First-principles data

hexagonal AgCoS2 (space group P63/mmc) by DFT-r2SCAN → energy of formation -0.40 eV/atom
half-Heusler AsCoTi by DFT-r2SCAN → electrons per atom (filled shells, As 4p) 3.9, band centre from the valence band top (filled shells, As 4p) -3.79 eV